Simulation summary

crystal  symmetry  functional  mean Ag–neighbor distance (3 nearest neighbors) [Å]
Ba4Zn3AgPb4  Imm2  GGA-PBEsol  2.802
Pb₄Ag₃ZnBa₄  Imm2, orthorhombic  GGA-PBEsol  2.850
Ag₂Cu₄La₂Sr  Amm2, orthorhombic  r²SCAN  2.619
Ag₅CuLa₂Sr  Amm2, orthorhombic  r²SCAN  2.732